Simulation summary

| crystal | symmetry | system | method | result |
|---|---|---|---|---|
| BaAl₄ | I4/mmm | Zn_Al (5-fold site), on 1 of 20 sublattice sites | r²SCAN | mean density of states in a window of roughly ±0.4 eV centred on EF 0.243 states/eV per atom |
| Li₄SO₃ | P3m1 | - | GGA-PBE | mass per unit volume 2.175 g cm⁻³; average distance from each atom to its closest neighbor 1.921 Å; unit-cell parameter a 3.417 Å; unit-cell parameter c 8.141 Å; average distance from O to the nearest atom 1.630 Å; average distance from S to the nearest atom 1.780 Å |
| cubic rubidium hexaiodoplatinate | - | - | BLYP | E_form -1.11 eV atom⁻¹ |
| Ru₃Ga | P6₃/mmc | - | RPBE | mean density of states in a window of roughly ±0.2 eV centred on EF 1.347 states/eV per atom; spin polarisation in the vicinity of the Fermi level 16.31 %; largest atomic spin magnetic moment 0.261 μB |